{"compound": "silicon-I", "system": "aluminum–vacancy pair, charge -2, spin 1/2, about C2h symmetry, nucleus: Si with 4 Si at 2.35 to 2.36 Å, 3.98 Å from the atom with the most spin, mean of 4 alike", "method": "DD-PBE0 on HSE06 geometries", "integrated spin magnetization in the atom's Voronoi volume [electrons]": 0.016}